Relaxed structures from a DFT study of CF2 adsorbed on bare tetragonal W2N(001), of the β-Mo2N type

They can include metastable forms and reference structures, such as a clean host or a free molecule. Learned potentials proposed many of the starting structures, and made any amorphous part.

A slab (CF2N32W64), relaxed in r2SCAN+rVV10 with the first 48 atoms held:
99
Lattice="12.1025 0 0 0 12.1025 0 0 0 23" pbc="T T F"
W 3.026 0 5
W 9.077 0 5
W 0 3.026 5
W 6.051 3.026 5
W 3.026 6.051 5
W 9.077 6.051 5
W 0 9.077 5
W 6.051 9.077 5
N 4.538 1.513 5.143
N 10.59 1.513 5.143
N 1.513 4.538 5.143
N 7.564 4.538 5.143
N 4.538 7.564 5.143
N 10.59 7.564 5.143
N 1.513 10.59 5.143
N 7.564 10.59 5.143
W 0 0 5.286
W 6.051 0 5.286
W 3.026 3.026 5.286
W 9.077 3.026 5.286
W 0 6.051 5.286
W 6.051 6.051 5.286
W 3.026 9.077 5.286
W 9.077 9.077 5.286
W 1.513 1.513 6.96
W 7.564 1.513 6.96
W 4.538 4.538 6.96
W 10.59 4.538 6.96
W 1.513 7.564 6.96
W 7.564 7.564 6.96
W 4.538 10.59 6.96
W 10.59 10.59 6.96
N 3.026 0 7.103
N 9.077 0 7.103
N 0 3.026 7.103
N 6.051 3.026 7.103
N 3.026 6.051 7.103
N 9.077 6.051 7.103
N 0 9.077 7.103
N 6.051 9.077 7.103
W 4.538 1.513 7.246
W 10.59 1.513 7.246
W 1.513 4.538 7.246
W 7.564 4.538 7.246
W 4.538 7.564 7.246
W 10.59 7.564 7.246
W 1.513 10.59 7.246
W 7.564 10.59 7.246
N 1.516 1.516 9.024
W 6.047 0.007 9.15
N 7.565 1.513 9.078
W 2.999 2.999 9.112
W 9.083 3.017 9.148
N 4.526 4.526 9.076
N 10.59 4.537 9.076
W 0.007 6.047 9.15
N 1.513 7.565 9.078
N 7.561 7.561 9.085
W 3.018 9.082 9.148
W 9.081 9.081 9.149
N 4.537 10.59 9.076
N 10.603 10.603 9.081
W 0.039 0.039 9.151
W 6.04 6.04 9.153
W 9.084 0.003 9.342
W 6.037 3.015 9.342
W 3.015 6.037 9.342
W 9.079 6.057 9.341
W 0.003 9.084 9.342
W 6.057 9.079 9.341
W 12.094 3.034 9.355
W 3.034 12.094 9.355
W 4.536 1.531 10.984
W 10.575 1.506 10.985
W 1.531 4.536 10.984
W 7.569 4.534 10.973
W 4.534 7.569 10.973
W 10.59 7.566 10.977
W 1.506 10.575 10.984
W 7.566 10.59 10.977
W 7.553 1.51 11.082
W 10.586 4.548 11.079
W 4.595 4.595 11.085
W 1.51 7.554 11.082
W 7.565 7.565 11.088
W 10.547 10.547 11.085
W 4.547 10.587 11.079
W 1.481 1.484 11.19
N 3.048 3.048 11.259
N 12.055 12.055 11.316
N 9.075 3.025 11.359
N 12.101 6.048 11.363
N 6.075 6.075 11.385
N 3.025 9.075 11.359
N 9.059 9.059 11.382
N 6.049 12.101 11.364
C 1.493 1.512 13.224
F 2.249 2.275 14.014
F 0.75 0.778 14.052

A slab (CF2N32W64), relaxed in r2SCAN+rVV10 with the first 48 atoms held:
99
Lattice="12.1025 0 0 0 12.1025 0 0 0 23" pbc="T T F"
W 3.026 0 5
W 9.077 0 5
W 0 3.026 5
W 6.051 3.026 5
W 3.026 6.051 5
W 9.077 6.051 5
W 0 9.077 5
W 6.051 9.077 5
N 4.538 1.513 5.143
N 10.59 1.513 5.143
N 1.513 4.538 5.143
N 7.564 4.538 5.143
N 4.538 7.564 5.143
N 10.59 7.564 5.143
N 1.513 10.59 5.143
N 7.564 10.59 5.143
W 0 0 5.286
W 6.051 0 5.286
W 3.026 3.026 5.286
W 9.077 3.026 5.286
W 0 6.051 5.286
W 6.051 6.051 5.286
W 3.026 9.077 5.286
W 9.077 9.077 5.286
W 1.513 1.513 6.96
W 7.564 1.513 6.96
W 4.538 4.538 6.96
W 10.59 4.538 6.96
W 1.513 7.564 6.96
W 7.564 7.564 6.96
W 4.538 10.59 6.96
W 10.59 10.59 6.96
N 3.026 0 7.103
N 9.077 0 7.103
N 0 3.026 7.103
N 6.051 3.026 7.103
N 3.026 6.051 7.103
N 9.077 6.051 7.103
N 0 9.077 7.103
N 6.051 9.077 7.103
W 4.538 1.513 7.246
W 10.59 1.513 7.246
W 1.513 4.538 7.246
W 7.564 4.538 7.246
W 4.538 7.564 7.246
W 10.59 7.564 7.246
W 1.513 10.59 7.246
W 7.564 10.59 7.246
W -0.001 0.016 9.041
W 6.053 0.002 9.143
N 1.512 1.499 9.065
N 7.56 1.516 9.073
W 9.059 3.04 9.141
N 4.532 4.529 9.084
N 10.591 4.536 9.073
W 6.048 6.048 9.14
W 12.098 6.044 9.134
N 1.52 7.559 9.063
N 7.576 7.574 9.087
W 3.036 9.084 9.142
N 4.547 10.589 9.074
N 10.599 10.61 9.103
W 3.015 3.015 9.156
W 9.085 9.116 9.181
W 3.072 0.049 9.332
W 0.004 3.026 9.332
W 9.06 6.035 9.338
W 3.036 6.066 9.339
W 6.055 9.073 9.348
W 12.1 9.05 9.304
W 6.053 3.032 9.352
W 9.057 12.101 9.354
W 4.545 1.507 10.99
W 10.609 1.531 10.951
W 1.498 4.555 10.979
W 7.559 4.553 10.987
W 10.589 7.511 10.955
W 4.547 7.566 10.985
W 1.406 10.562 11.028
W 7.542 10.608 10.994
N 12.069 0.084 11.148
W 7.597 1.505 11.081
W 1.59 1.606 11.077
W 10.582 4.497 11.078
W 4.543 4.56 11.088
W 7.542 7.54 11.09
W 1.539 7.573 11.063
W 10.608 10.381 11.141
W 4.512 10.592 11.078
N 12.099 6.056 11.335
N 3.047 9.064 11.348
N 6.042 0.009 11.363
N 9.055 3.038 11.372
N 3.067 3.076 11.393
N 6.045 6.044 11.379
N 9.009 9.015 11.395
C 0.197 9.978 12.612
F 0.284 8.816 13.347
F 11.317 10.739 13.356

A slab (CF2N32W64), relaxed in r2SCAN+rVV10 with the first 48 atoms held:
99
Lattice="12.1025 0 0 0 12.1025 0 0 0 23" pbc="T T F"
W 3.026 0 5
W 9.077 0 5
W 0 3.026 5
W 6.051 3.026 5
W 3.026 6.051 5
W 9.077 6.051 5
W 0 9.077 5
W 6.051 9.077 5
N 4.538 1.513 5.143
N 10.59 1.513 5.143
N 1.513 4.538 5.143
N 7.564 4.538 5.143
N 4.538 7.564 5.143
N 10.59 7.564 5.143
N 1.513 10.59 5.143
N 7.564 10.59 5.143
W 0 0 5.286
W 6.051 0 5.286
W 3.026 3.026 5.286
W 9.077 3.026 5.286
W 0 6.051 5.286
W 6.051 6.051 5.286
W 3.026 9.077 5.286
W 9.077 9.077 5.286
W 1.513 1.513 6.96
W 7.564 1.513 6.96
W 4.538 4.538 6.96
W 10.59 4.538 6.96
W 1.513 7.564 6.96
W 7.564 7.564 6.96
W 4.538 10.59 6.96
W 10.59 10.59 6.96
N 3.026 0 7.103
N 9.077 0 7.103
N 0 3.026 7.103
N 6.051 3.026 7.103
N 3.026 6.051 7.103
N 9.077 6.051 7.103
N 0 9.077 7.103
N 6.051 9.077 7.103
W 4.538 1.513 7.246
W 10.59 1.513 7.246
W 1.513 4.538 7.246
W 7.564 4.538 7.246
W 4.538 7.564 7.246
W 10.59 7.564 7.246
W 1.513 10.59 7.246
W 7.564 10.59 7.246
N 1.531 1.518 9.079
N 7.585 1.51 9.096
W 9.079 3.027 9.125
N 10.592 4.537 9.064
N 4.535 4.56 9.097
W 6.053 6.054 9.125
W 12.085 6.051 9.138
N 1.501 7.577 9.07
N 7.562 7.566 9.063
W 3.019 9.09 9.145
W 9.077 9.058 9.138
N 4.543 10.608 9.079
N 10.603 10.577 9.071
W 0.013 12.097 9.144
W 6.063 0.013 9.166
W 3.038 3.037 9.165
W 6.079 3.054 9.238
W 0 3.029 9.342
W 3.004 6.07 9.33
W 9.114 6.087 9.329
W 0.006 9.084 9.348
W 6.054 9.078 9.342
W 9.097 12.081 9.329
W 3.026 0 9.366
W 10.572 1.519 10.976
W 7.5 4.475 11.029
W 1.506 4.553 10.984
W 4.545 7.547 10.976
W 10.584 7.559 10.988
W 1.521 10.598 10.974
W 7.579 10.583 10.984
W 1.425 1.514 11.081
W 7.373 1.594 11.098
W 4.619 4.348 11.099
W 10.591 4.577 11.074
W 1.544 7.549 11.073
W 7.602 7.565 11.073
W 4.54 10.503 11.081
W 10.574 10.62 11.073
W 4.548 1.522 11.155
N 9.11 2.997 11.293
N 6.022 6.084 11.293
N 2.917 3.028 11.357
N 12.098 6.074 11.371
N 3 9.069 11.391
N 9.099 9.072 11.371
N 6.053 11.995 11.357
N 12.094 12.077 11.391
C 6.08 3.054 12.062
F 4.202 1.176 13.014
F 6.127 3.099 13.472

A slab (CF2N32W64), relaxed in rev-vdW-DF2 with the first 48 atoms held:
99
Lattice="12.1522 0 0 0 12.1522 0 0 0 23.0943" pbc="T T F"
W 3.038 0 5.02
W 9.114 0 5.02
W 0 3.038 5.02
W 6.076 3.038 5.02
W 3.038 6.076 5.02
W 9.114 6.076 5.02
W 0 9.114 5.02
W 6.076 9.114 5.02
N 4.557 1.519 5.164
N 10.633 1.519 5.164
N 1.519 4.557 5.164
N 7.595 4.557 5.164
N 4.557 7.595 5.164
N 10.633 7.595 5.164
N 1.519 10.633 5.164
N 7.595 10.633 5.164
W 0 0 5.308
W 6.076 0 5.308
W 3.038 3.038 5.308
W 9.114 3.038 5.308
W 0 6.076 5.308
W 6.076 6.076 5.308
W 3.038 9.114 5.308
W 9.114 9.114 5.308
W 1.519 1.519 6.989
W 7.595 1.519 6.989
W 4.557 4.557 6.989
W 10.633 4.557 6.989
W 1.519 7.595 6.989
W 7.595 7.595 6.989
W 4.557 10.633 6.989
W 10.633 10.633 6.989
N 3.038 0 7.132
N 9.114 0 7.132
N 0 3.038 7.132
N 6.076 3.038 7.132
N 3.038 6.076 7.132
N 9.114 6.076 7.132
N 0 9.114 7.132
N 6.076 9.114 7.132
W 4.557 1.519 7.276
W 10.633 1.519 7.276
W 1.519 4.557 7.276
W 7.595 4.557 7.276
W 4.557 7.595 7.276
W 10.633 7.595 7.276
W 1.519 10.633 7.276
W 7.595 10.633 7.276
N 1.52 1.518 9.121
N 7.585 1.509 9.122
N 4.557 4.557 9.12
N 10.633 4.557 9.126
N 1.529 7.606 9.122
N 7.594 7.596 9.121
N 4.558 10.633 9.064
N 10.633 10.633 9.12
W 3.045 3.033 9.188
W 9.108 3.032 9.189
W 0.006 6.082 9.189
W 6.069 6.081 9.188
W 3.068 9.144 9.175
W 9.109 9.12 9.188
W 0.005 12.146 9.188
W 6.047 12.123 9.174
W 3.031 0.007 9.398
W -0.001 3.039 9.385
W 6.069 3.029 9.386
W 3.044 6.085 9.386
W 9.116 6.075 9.385
W 0.009 9.12 9.386
W 6.083 9.107 9.398
W 9.104 12.146 9.386
W 4.568 1.525 11.046
W 10.633 1.518 11.038
W 1.52 4.557 11.038
W 7.594 4.557 11.038
W 4.547 7.588 11.046
W 10.633 7.596 11.038
W 1.512 10.623 11.046
W 7.602 10.643 11.046
W 1.514 1.524 11.135
W 7.638 1.562 11.139
W 4.557 4.556 11.136
W 10.633 4.557 11.14
W 1.476 7.553 11.139
W 7.6 7.59 11.135
W 10.633 10.633 11.135
W 4.557 10.631 11.24
N 6.108 0.03 11.332
N 3.006 9.082 11.334
N -0.001 0.001 11.399
N 3.037 3.038 11.4
N 9.132 3.056 11.42
N 6.076 6.075 11.4
N 12.135 6.059 11.42
N 9.115 9.113 11.4
C 4.562 10.626 13.287
F 3.809 9.87 14.102
F 5.323 11.377 14.1

A slab (CF2N32W64), relaxed in vdW-DF2 with the first 48 atoms held:
99
Lattice="12.4571 0 0 0 12.4571 0 0 0 23.6739" pbc="T T F"
W 3.115 0 5.146
W 9.343 0 5.146
W 0 3.115 5.146
W 6.228 3.115 5.146
W 3.115 6.228 5.146
W 9.343 6.228 5.146
W 0 9.343 5.146
W 6.228 9.343 5.146
N 4.671 1.557 5.294
N 10.9 1.557 5.294
N 1.557 4.671 5.294
N 7.786 4.671 5.294
N 4.671 7.786 5.294
N 10.9 7.786 5.294
N 1.557 10.9 5.294
N 7.786 10.9 5.294
W 0 0 5.441
W 6.228 0 5.441
W 3.115 3.115 5.441
W 9.343 3.115 5.441
W 0 6.228 5.441
W 6.228 6.228 5.441
W 3.115 9.343 5.441
W 9.343 9.343 5.441
W 1.557 1.557 7.164
W 7.786 1.557 7.164
W 4.671 4.671 7.164
W 10.9 4.671 7.164
W 1.557 7.786 7.164
W 7.786 7.786 7.164
W 4.671 10.9 7.164
W 10.9 10.9 7.164
N 3.115 0 7.311
N 9.343 0 7.311
N 0 3.115 7.311
N 6.228 3.115 7.311
N 3.115 6.228 7.311
N 9.343 6.228 7.311
N 0 9.343 7.311
N 6.228 9.343 7.311
W 4.671 1.557 7.458
W 10.9 1.557 7.458
W 1.557 4.671 7.458
W 7.786 4.671 7.458
W 4.671 7.786 7.458
W 10.9 7.786 7.458
W 1.557 10.9 7.458
W 7.786 10.9 7.458
W 6.228 -0.001 9.264
N 4.684 10.913 9.343
N 7.77 1.541 9.363
N 1.563 1.553 9.359
W 3.118 3.113 9.419
W 9.333 3.105 9.421
N 4.684 4.683 9.363
N 10.894 4.665 9.363
W 6.223 6.24 9.361
W 12.448 6.22 9.369
N 1.564 7.792 9.366
N 7.782 7.792 9.358
W 9.341 9.347 9.418
N 10.912 10.913 9.362
W 0.012 12.452 9.361
W 3.147 9.376 9.45
W 0.003 3.114 9.674
W 6.214 3.097 9.679
W 3.108 6.219 9.671
W 9.343 6.231 9.674
W 6.221 9.331 9.692
W 12.447 9.336 9.67
W 3.102 12.45 9.693
W 9.326 12.442 9.679
W 4.754 1.489 11.317
W 10.961 1.494 11.323
W 1.503 4.733 11.328
W 7.723 4.732 11.323
W 4.732 7.704 11.331
W 10.962 7.731 11.328
W 1.475 10.961 11.331
W 7.717 10.982 11.316
W 1.628 1.632 11.435
W 7.921 1.692 11.447
W 4.572 4.551 11.439
W 10.846 4.617 11.44
W 1.563 7.792 11.433
W 7.861 7.856 11.434
W 10.78 10.8 11.439
N 6.232 0.003 11.471
N 6.217 6.211 11.606
W 4.511 10.74 11.563
N 12.44 12.445 11.605
N 12.437 6.208 11.663
N 3.015 9.244 11.726
N 3.09 3.098 11.753
N 9.383 3.154 11.758
N 9.326 9.318 11.752
C 4.61 10.834 13.625
F 5.424 11.645 14.37
F 3.894 10.116 14.539

A slab (CF2N32W64), relaxed in rev-vdW-DF2 with the first 48 atoms held:
99
Lattice="12.1522 0 0 0 12.1522 0 0 0 23.0943" pbc="T T F"
W 3.038 0 5.02
W 9.114 0 5.02
W 0 3.038 5.02
W 6.076 3.038 5.02
W 3.038 6.076 5.02
W 9.114 6.076 5.02
W 0 9.114 5.02
W 6.076 9.114 5.02
N 4.557 1.519 5.164
N 10.633 1.519 5.164
N 1.519 4.557 5.164
N 7.595 4.557 5.164
N 4.557 7.595 5.164
N 10.633 7.595 5.164
N 1.519 10.633 5.164
N 7.595 10.633 5.164
W 0 0 5.308
W 6.076 0 5.308
W 3.038 3.038 5.308
W 9.114 3.038 5.308
W 0 6.076 5.308
W 6.076 6.076 5.308
W 3.038 9.114 5.308
W 9.114 9.114 5.308
W 1.519 1.519 6.989
W 7.595 1.519 6.989
W 4.557 4.557 6.989
W 10.633 4.557 6.989
W 1.519 7.595 6.989
W 7.595 7.595 6.989
W 4.557 10.633 6.989
W 10.633 10.633 6.989
N 3.038 0 7.132
N 9.114 0 7.132
N 0 3.038 7.132
N 6.076 3.038 7.132
N 3.038 6.076 7.132
N 9.114 6.076 7.132
N 0 9.114 7.132
N 6.076 9.114 7.132
W 4.557 1.519 7.276
W 10.633 1.519 7.276
W 1.519 4.557 7.276
W 7.595 4.557 7.276
W 4.557 7.595 7.276
W 10.633 7.595 7.276
W 1.519 10.633 7.276
W 7.595 10.633 7.276
N 1.507 1.534 9.136
N 7.598 1.507 9.112
N 4.55 4.558 9.115
N 10.622 4.567 9.111
N 1.525 7.594 9.115
N 7.601 7.584 9.107
N 4.57 10.615 9.137
N 10.633 10.644 9.114
W -0.001 0.017 9.188
W 3.026 3.043 9.182
W 9.105 3.038 9.179
W 0.002 6.084 9.177
W 6.07 6.063 9.179
W 3.047 9.116 9.188
W 9.119 9.123 9.176
W 6.079 12.133 9.182
W 3.039 0.008 9.288
W 6.103 3.069 9.367
W 12.129 3.055 9.375
W 3.04 6.08 9.396
W 9.119 6.077 9.384
W 6.106 9.098 9.388
W 12.122 9.078 9.364
W 9.111 12.149 9.405
W 10.634 1.524 11.043
W 1.511 4.552 11.046
W 7.586 4.551 11.045
W 4.564 7.598 11.041
W 10.654 7.595 11.043
W 4.477 1.461 11.093
W 7.571 1.586 11.125
W 10.647 4.533 11.128
W 4.595 4.563 11.134
W 1.498 7.597 11.133
W 7.604 7.583 11.118
W 7.585 10.626 11.122
W 10.674 10.571 11.126
W 1.577 10.702 11.099
W 1.629 1.389 11.159
W 4.412 10.773 11.155
N 6.098 0.028 11.347
N 12.09 0.007 11.386
N 3.021 3.095 11.364
N 9.11 3.056 11.418
N 6.098 6.079 11.418
N 12.142 6.071 11.406
N 3.05 9.068 11.382
N 9.145 9.068 11.38
C 3.024 0.004 12.139
F 7.546 10.59 13.05
F 3.041 12.145 13.57

A slab (CF2N32W64), relaxed in vdW-DF2 with the first 48 atoms held:
99
Lattice="12.4571 0 0 0 12.4571 0 0 0 23.6739" pbc="T T F"
W 3.115 0 5.146
W 9.343 0 5.146
W 0 3.115 5.146
W 6.228 3.115 5.146
W 3.115 6.228 5.146
W 9.343 6.228 5.146
W 0 9.343 5.146
W 6.228 9.343 5.146
N 4.671 1.557 5.294
N 10.9 1.557 5.294
N 1.557 4.671 5.294
N 7.786 4.671 5.294
N 4.671 7.786 5.294
N 10.9 7.786 5.294
N 1.557 10.9 5.294
N 7.786 10.9 5.294
W 0 0 5.441
W 6.228 0 5.441
W 3.115 3.115 5.441
W 9.343 3.115 5.441
W 0 6.228 5.441
W 6.228 6.228 5.441
W 3.115 9.343 5.441
W 9.343 9.343 5.441
W 1.557 1.557 7.164
W 7.786 1.557 7.164
W 4.671 4.671 7.164
W 10.9 4.671 7.164
W 1.557 7.786 7.164
W 7.786 7.786 7.164
W 4.671 10.9 7.164
W 10.9 10.9 7.164
N 3.115 0 7.311
N 9.343 0 7.311
N 0 3.115 7.311
N 6.228 3.115 7.311
N 3.115 6.228 7.311
N 9.343 6.228 7.311
N 0 9.343 7.311
N 6.228 9.343 7.311
W 4.671 1.557 7.458
W 10.9 1.557 7.458
W 1.557 4.671 7.458
W 7.786 4.671 7.458
W 4.671 7.786 7.458
W 10.9 7.786 7.458
W 1.557 10.9 7.458
W 7.786 10.9 7.458
W 3.136 3.129 9.288
N 7.796 7.777 9.346
W 3.1 9.339 9.304
W 12.454 0.007 9.434
N 7.791 1.541 9.357
N 1.55 1.596 9.404
W 9.342 3.118 9.37
N 4.66 4.672 9.357
N 10.887 4.68 9.351
W 6.229 6.211 9.411
W 12.452 6.244 9.41
N 1.566 7.787 9.354
W 9.335 9.352 9.37
N 4.683 10.854 9.4
N 10.897 10.913 9.357
W 6.239 12.433 9.44
W 3.122 0.022 9.543
W 12.408 9.286 9.647
W 12.431 3.124 9.669
W 6.283 3.176 9.65
W 3.127 6.246 9.688
W 9.343 6.223 9.673
W 6.259 9.327 9.684
W 9.329 12.441 9.697
W 10.871 1.615 11.334
W 1.612 4.613 11.31
W 7.83 4.607 11.346
W 4.607 7.845 11.324
W 10.869 7.833 11.334
W 4.504 1.602 11.363
W 7.71 1.598 11.425
W 10.977 4.69 11.429
W 4.827 4.796 11.444
W 1.421 7.679 11.438
W 7.734 7.723 11.419
W 7.821 10.83 11.411
W 1.697 10.859 11.372
W 10.986 10.88 11.425
W 1.526 1.243 11.475
N 3.085 3.18 11.489
N 3.143 9.299 11.52
W 4.648 11.227 11.463
N 9.356 9.301 11.627
N 6.261 0.118 11.702
N 9.356 3.127 11.672
N 12.409 6.206 11.756
N 6.293 6.25 11.774
N 12.356 12.402 11.752
C 3.089 0.006 12.443
F 7.766 10.842 13.378
F 3.121 12.445 13.915
